First-principles data

HSE06 run on Sc6ReO12 in R-3, no. 148, neutral oxygen vacancy (V_O) (4-fold site), periodic cell with 38 atoms finished: mean outward shift of the defect site's first shell of neighbours = 0.243 Å, largest shift of a host atom = 0.449 Å
r2SCAN run on PtAu2 in I4/mmm, no. 139, neutral antisite platinum on the gold sublattice (Pt_Au), periodic cell with 27 atoms finished: mean outward shift of the defect site's first shell of neighbours = -0.013 Å, largest shift of a host atom = 0.015 Å
r2SCAN run on Ba6AgN in R-3, neutral Ag vacancy, 32-atom cell finished: mean outward shift of the defect site's first shell of neighbours = 0.043 Å, largest shift of a host atom = 0.088 Å
r2SCAN run on Ti2MoAu in Fm-3m, neutral Ti vacancy, 32-atom cell finished: mean outward shift of the defect site's first shell of neighbours = -0.023 Å, largest shift of a host atom = 0.039 Å
r2SCAN run on CdHg3ZnSe5 in Imm2, no. 44, neutral antisite zinc on the mercury sublattice (Zn_Hg) (site 1 of 3), periodic cell with 30 atoms finished: mean outward shift of the defect site's first shell of neighbours = -0.189 Å, largest shift of a host atom = 0.192 Å
r2SCAN run on CaPd2GeSi in P4/nmm, no. 129, neutral antisite germanium on the palladium sublattice (Ge_Pd) (4-fold site), periodic cell with 40 atoms finished: mean outward shift of the defect site's first shell of neighbours = 0.055 Å, largest shift of a host atom = 0.066 Å
r2SCAN run on Na4CdAs2 in R-3m, no. 166, neutral sodium vacancy (V_Na) (9-fold site), periodic cell with 28 atoms finished: mean outward shift of the defect site's first shell of neighbours = -0.093 Å, largest shift of a host atom = 0.356 Å
r2SCAN run on HfVGaN in P-3m1, neutral N vacancy (next to 6 V), 32-atom cell finished: mean outward shift of the defect site's first shell of neighbours = -0.028 Å, largest shift of a host atom = 0.032 Å